Computed values

| crystal | space group | system | method | remark | result | experiment |
|---|---|---|---|---|---|---|
| YSc2Al3N6 | Cm | - | PBEsol | - | CBM effective mass 0.33 m0 | - |
| hcp cobalt | - | - | PBE | without LO-TO splitting | maximum zone-center phonon frequency (no LO-TO splitting) 232 cm^-1 | - |
| CsCuO$_2$ | Cmcm, #63 | (001) plane strained biaxially by -1.5% | PBE | - | computed band-gap energy 1.1 eV | - |
| Sr2SeSO6 | No. 6 | - | PBEsol | - | CBM effective mass 0.90 m0 | - |
| Pb$_3$S$_2$Se | P-3m1, #164 | - | PBEsol | - | C44 50.27 GPa; Poisson's ratio (Voigt–Reuss–Hill average) 0.266; v$_L$ (polycrystal) 3.550 km s⁻¹; v$_t$ (polycrystal) 2.003 km s⁻¹; θ$_D$^el 222.7 K | - |
| Sc$_2$InAlO$_6$ | R3, #146 | R3 ordering, 23% unlike pairs | rSCAN | doubtful: it includes the strain energy of another functional's geometry | energy difference ΔE with respect to the R3 arrangement having 46% dissimilar-atom pairs 13.78 meV per atom | - |
| SiPN$_3$ | Amm2, #38 | - | r2SCAN | without LO-TO splitting | maximum zone-center phonon frequency (no LO-TO splitting) 1150 cm^-1 | - |
| Ti$_2$GeO$_6$ | C2, #5 | - | MACE-MPA-0 (machine-learned potential) | - | K$_0$ 19 GPa | - |
| RuIrSi$_4$ | R-3m, #166 | - | PW91 | - | near-Fermi-level density of states (DOS, window half-width ≈ 0.2 eV) 0.405 states/eV per atom | - |
| SrCaTi$_2$O$_6$ | I-42m, #121 | (001) plane strained biaxially by -3.6%, remaining dimensions unchanged | PBEsol | doubtful | CBM effective mass 0.88 m0 | - |
| rock salt silver(I) bromide | Fm-3m, #225 | - | PBE+D3 | - | Poisson's ratio (Voigt–Reuss–Hill average) 0.400; v$_L$ (polycrystal) 2.945 km s⁻¹; v$_t$ (polycrystal) 1.205 km s⁻¹; θ$_D$^el 140.6 K | Poisson's ratio 0.401 (isotropic-solid value), longitudinal speed of sound 3.06 km/s (low temperature, LA phonon velocity near zone centre), Debye temperature 144 K (298 K, calorimetric, fitted to room-temperature data) |
| NiCuAl$_4$ | P4/mmm, #123 | cell parameters taken from PtCuAl$_4$ | LDA | - | near-Fermi-level density of states (DOS, window half-width ≈ 0.2 eV) 0.353 states/eV per atom | - |
| CdZnO2 | P3m1 | - | PBE | - | total-energy difference E − E_P4/mmm -125.2 meV per atom | - |
| SnSi3Ge4 | Amm2 | - | PET-MAD-S 1.6 (machine-learned potential) | - | average volume per atom 23 Å³ per atom | - |
| CuFePt3Ni3 | P-4m2 | - | PET-OMat-S (machine-learned potential) | - | ΔE$_f$ -0.2 eV/atom | - |
| Ca$_5$Si$_3$ | I4/mcm, #140 | cell parameters taken from Sr$_5$Si$_3$ | PBE | doubtful | near-Fermi-level density of states (DOS, window half-width ≈ 0.4 eV) 0.373 states/eV per atom | - |
| Ag2ZnSnS4 | I-4 | - | PBE0@PBE | - | computed band-gap energy 2.3 eV | - |
| Mg$_3$Cd$_4$S$_2$Se$_5$ | R3m, #160 | - | PBE | - | mass density 4.242 g/cc; average nearest-neighbour interatomic distance 2.586 angstrom; a-axis lattice constant 4.264 angstrom; cell length c 73.19 angstrom; mean Cd-site bond distance (CN = 4) 2.642 angstrom | - |
| In$_8$PAs$_7$ | I-42m, #121 | (110) plane strained biaxially by -0.75% | GFN1-xTB (tight binding) | - | average volume per atom 28 Å³ per atom | - |
| Sc3Ta3Cd2 | P-4m2 | - | PET-OMat-S (machine-learned potential) | - | K$_0$ 94 GPa | - |
| Cu3Au-type PdCu$_3$ | - | (111) plane strained biaxially by +2% | r2SCAN | - | lowest Γ-point phonon frequency excluding acoustic modes (imaginary reported as negative) 129.6 cm^-1 | - |
| HfZrNi$_6$ | P-6m2, #187 | ε_[11-20] = +3%, uniaxial | PBE | - | average volume per atom 13 Å³ per atom | - |
| HfTiGe$_2$ | Amm2, #38 | - | MACE-MPA-0 (machine-learned potential) | doubtful | average volume per atom 17 Å³ per atom | - |
| GeSiO$_4$ | P2$_1$, #4 | (001) plane strained biaxially by -1.5% | r2SCAN | - | lowest Γ-point phonon frequency excluding acoustic modes (imaginary reported as negative) 75.38 cm^-1 | - |